Computed values

According to r2SCAN ΔSCF on r2SCAN+rVV10 geometries, an N atom (in C4H12N2Si; bonded to 2 C and Si; N-C 1.38 to 1.46 Å, N-Si 1.74 Å) of the adsorbed product of the step O-SiH(NMe2)2* + H → O-SiH(NMe2)(NMeCH2)* + H2 (earlier: SiH(NMe2)3 binds at O-H and loses NMe2 as HNMe2) on α-cristobalite SiO2(101) with 4.9 single silanols per nm² (coverage 0.61 per nm²) (remark: not checked against measurements; the product may have lower forms) has a core-level N 1s binding-energy shift (relative to N bonded to 2 C and Si in gaseous SiH(NMe2)3) of 1.00 eV, an initial-state part of the N 1s shift (relative to N bonded to 2 C and Si in gaseous SiH(NMe2)3) of 1.71 eV and a final-state (screening) part of the N 1s shift (relative to N bonded to 2 C and Si in gaseous SiH(NMe2)3) of -0.71 eV.
At the r2SCAN ΔSCF level, interstitial N in beta-Si3N4 [P63/m] (charge -3, atom: N with 2 Si at 1.64 Å, 4.4 Å from the defect) (remark: such values missed their lab check) shows a core-level N 1s binding-energy shift (relative to the same site in the perfect crystal) of -3.25 eV, a core-level N 1s binding-energy shift (relative to the mean over N's sites in the perfect crystal) of -3.55 eV, an initial-state part of the N 1s shift (relative to the same site in the perfect crystal) of -3.04 eV and a final-state (screening) part of the N 1s shift (relative to the same site in the perfect crystal) of -0.21 eV.